compound & symmetry & method & result \\
\hline
trigonal Nb$_{4}$Se$_{7}$S & P3m1, #156 & rVV10 & bulk modulus 43 GPa \\
monoclinic Ag$_{4}$CuCd & C2/m, #12 & HSE06 & elastic Debye temperature 201.1 K \\